First-principles data

monoclinic In2Ga3As5 (C2, No. 5) by HSE06@PBE => theoretical E_g 0.78 eV; vs expt.: Ga0.6In0.4As (alloy, F-43m): band gap 0.9 eV (polycrystal, direct, n-type, extrapolated to 0 K, optical absorption)
rhombohedral LiOsO3 (lithium osmate) (R-3c, No. 167), substitutional Re on the Os site, 1/8 substitution by LDA (remark: doubtful: it includes the strain energy of another functional's geometry) => substitution energy E_sub -2.25 eV